First-principles data

When intermetallic Nb4W2Mo3 in P-3m1, No. 164 is calculated with r²SCAN, the adsorption energy E_ads of O at the r2SCAN level is -2.33 eV, the adsorption energy E_ads of C at the r2SCAN level is 0.51 eV and the difference in adsorption energies (C minus O) at the r²SCAN level is 2.84 eV. We ran r²SCAN on RhPt in R-3m (remark: +0.04 eV on another face) and found that its adsorption energy E_ads of O at the r2SCAN level is 0.67 eV. When a (100) slab of GdFe2SiC in Cmcm, No. 63 (slab: large) is calculated with r²SCAN, the adsorption energy E_ads of O at the r2SCAN level is -1.835 eV. When a (111) slab of Cu6InO8 (copper indium oxide) in Fm-3m, No. 225 is calculated with r²SCAN, the adsorption energy E_ads of O at the r2SCAN level is 2.70 eV, the ΔE_OH* (r2SCAN) is 0.47 eV and the r2SCAN adsorption energy of O relative to that of OH is 2.22 eV. When Sc3Zr2Sb3 in P63/mcm is calculated with r²SCAN (remark: −3.60 eV on another face), the adsorption energy E_ads of O at the r2SCAN level is -3.285 eV. We ran r²SCAN on a (110) slab of ordered Hf0.5Zr0.5N in P4/mmm, No. 123 (slab: large) and found that its adsorption energy E_ads of O at the r2SCAN level is -1.44 eV. We ran r²SCAN on the (110) surface of LiAl12 in I4/mmm and found that its adsorption energy E_ads of O at the r2SCAN level is -1.924 eV. When a (010) slab of orthorhombic PdSi (slab: large) is calculated with r²SCAN, the adsorption energy E_ads of O at the r2SCAN level is -1.10 eV. We ran r²SCAN on the (101) surface of ScNiSn in Pnma and found that its adsorption energy E_ads of O at the r2SCAN level is -2.20 eV, its adsorption energy E_ads of C at the r2SCAN level is 1.86 eV and its difference in adsorption energies (C minus O) at the r²SCAN level is 4.06 eV. When a (10-12) slab of Hf2ZrC3 (hafnium zirconium carbide) in P-3m1, No. 164 is calculated with r²SCAN, the adsorption energy E_ads of O at the r2SCAN level is -0.246 eV. We ran r²SCAN on a (112) slab of intermetallic Fe2MnAl in I4/mmm, No. 139 and found that its adsorption energy E_ads of O at the r2SCAN level is -1.17 eV, its adsorption energy E_ads of N at the r2SCAN level is -0.87 eV and its difference in adsorption energies (N minus O) at the r²SCAN level is 0.299 eV. We ran r²SCAN on a (112) slab of intermetallic Fe2CoAl in Immm, No. 71 and found that its adsorption energy E_ads of O at the r2SCAN level is -0.988 eV. We ran r²SCAN on a (100) slab of TmIrO4 (thulium iridium oxide) in P21/c, No. 14 and found that its adsorption energy E_ads of O at the r2SCAN level is 2.652 eV, its ΔE_OOH* (r2SCAN) is 3.96 eV and its r2SCAN adsorption energy of O relative to that of OOH is -1.31 eV. When the (110) surface of half-Heusler TiCoSb in F-43m (slab: large) is calculated with r²SCAN, the adsorption energy E_ads of O at the r2SCAN level is -1.81 eV. When a (001) slab of intermetallic V5Mn6Ga in Immm, No. 71 is calculated with r²SCAN, the adsorption energy E_ads of O at the r2SCAN level is -2.36 eV, the adsorption energy E_ads of C at the r2SCAN level is 1.63 eV and the difference in adsorption energies (C minus O) at the r²SCAN level is 3.99 eV. We ran r²SCAN on the (0001) surface of RuIr2Si2 in P-3m1 and found that its adsorption energy E_ads of O at the r2SCAN level is 0.22 eV, its ΔE_CO* (r2SCAN) is -2.03 eV and its r2SCAN adsorption energy of O relative to that of CO is 2.252 eV. We ran r²SCAN on the (001) surface of Ni3ZnB2 in C2/m (slab: large) and found that its adsorption energy E_ads of O at the r2SCAN level is 0.05 eV, its ΔE_CO* (r2SCAN) is -0.83 eV and its r2SCAN adsorption energy of O relative to that of CO is 0.88 eV. We ran r²SCAN on the (011) surface of MnFeP2 in Pmc21 (slab: large) and found that its adsorption energy E_ads of O at the r2SCAN level is -0.212 eV. When a (10-1) slab of Zr5NbC6 (zirconium niobium carbide) in C2/m, No. 12 (slab: large) is calculated with r²SCAN, the adsorption energy E_ads of O at the r2SCAN level is -0.22 eV, the ΔE_OH* (r2SCAN) is -0.36 eV and the r2SCAN adsorption energy of O relative to that of OH is 0.14 eV. We ran r²SCAN on a (10-14) slab of LaZrN2 (lanthanum zirconium nitride) in R-3m, No. 166 and found that its adsorption energy E_ads of O at the r2SCAN level is -1.508 eV. When the (001) surface of Fe5Ni2 in I4/mmm is calculated with r²SCAN, the adsorption energy E_ads of O at the r2SCAN level is -0.09 eV, the adsorption energy E_ads of C at the r2SCAN level is 1.91 eV and the difference in adsorption energies (C minus O) at the r²SCAN level is 2.00 eV. We ran r²SCAN on a (103) slab of intermetallic Fe2Pt3Al in P4/mmm, No. 123 (slab: large) and found that its adsorption energy E_ads of O at the r2SCAN level is -0.343 eV. When a (10-11) slab of ε-TaN in P-62m, No. 189 is calculated with r²SCAN, the adsorption energy E_ads of O at the r2SCAN level is -2.346 eV. We ran r²SCAN on a (130) slab of Nb4AlC2 (niobium aluminum carbide) in Cmcm, No. 63 and found that its adsorption energy E_ads of O at the r2SCAN level is -2.442 eV. We ran r²SCAN on a (0001) slab of hexagonal Laves phase TaFe2 and found that its adsorption energy E_ads of O at the r2SCAN level is -2.389 eV. When a (101) slab of PaMnSi (protactinium manganese silicide) in Pnma, No. 62 is calculated with r²SCAN, the adsorption energy E_ads of O at the r2SCAN level is -3.25 eV, the adsorption energy E_ads of N at the r2SCAN level is -2.95 eV and the difference in adsorption energies (N minus O) at the r²SCAN level is 0.299 eV. We ran r²SCAN on a (103) slab of PrMoN2 (praseodymium molybdenum nitride) in Pnma, No. 62 and found that its adsorption energy E_ads of O at the r2SCAN level is -2.26 eV, its adsorption energy E_ads of N at the r2SCAN level is -1.72 eV and its difference in adsorption energies (N minus O) at the r²SCAN level is 0.541 eV. We ran r²SCAN on a (11-3) slab of YNi3P2 (yttrium nickel phosphide) in C2/m, No. 12 and found that its adsorption energy E_ads of O at the r2SCAN level is -0.57 eV, its adsorption energy E_ads of N at the r2SCAN level is -0.06 eV and its difference in adsorption energies (N minus O) at the r²SCAN level is 0.506 eV. We ran r²SCAN on a (0001) slab of NiTe (nickel telluride) in R-3m, No. 166 and found that its adsorption energy E_ads of O at the r2SCAN level is 2.27 eV, its ΔE_OOH* (r2SCAN) is 4.47 eV and its r2SCAN adsorption energy of O relative to that of OOH is -2.19 eV. We ran r²SCAN on a (001) slab of Pr2MoC2 (praseodymium molybdenum carbide) in P42/mnm, No. 136 and found that its adsorption energy E_ads of O at the r2SCAN level is -1.71 eV, its adsorption energy E_ads of C at the r2SCAN level is 1.51 eV and its difference in adsorption energies (C minus O) at the r²SCAN level is 3.23 eV. When the (101) surface of MnPt in P4/mmm is calculated with r²SCAN, the adsorption energy E_ads of O at the r2SCAN level is 0.25 eV. We ran r²SCAN on a (010) slab of intermetallic DyNiSn4 in Cmmm, No. 65 (slab: large) and found that its adsorption energy E_ads of O at the r2SCAN level is -1.74 eV.